Simulation summary

Formula	Space group	Theory	Calculated minimum direct band gap [eV]
CdClI	C2/m	r2SCAN+rVV10	3.130